DFT results

formula	symmetry	functional	result
Zr3Te5Se	R3	HSE06+D3(BJ)	electronic DOS in a window of about ±0.2 eV centered on the Fermi energy 0.177 states/eV per atom; arithmetic mean of the Voigt and Reuss shear moduli 30.62 GPa; VRH-averaged elastic modulus E 71.89 GPa; C11 90.35 GPa; C12 14.25 GPa; C13 14.83 GPa
Hf2Ru	P-3m1	MS1	electronic DOS in a window of about ±0.2 eV centered on the Fermi energy 1.189 states/eV per atom
CuCo2Al3	P4/mmm	LDA	electronic DOS in a window of about ±0.2 eV centered on the Fermi energy 0.409 states/eV per atom
Au2Ag	I4/mmm	r²SCAN	electronic DOS in a window of about ±0.2 eV centered on the Fermi energy 0.260 states/eV per atom; average vF 12.72 10⁵ m/s; direction-averaged Drude plasma frequency 8.283 eV; ab-plane unscreened plasma frequency 8.064 eV; Drude ħω_p (c-axis component) 8.705 eV; directionally averaged resistivity–mean free path product 9.764 10⁻¹⁶ Ω m²